- CoPt2 (space group Immm, No. 71): r2SCAN+rVV10 net moment 0.9 μB per atom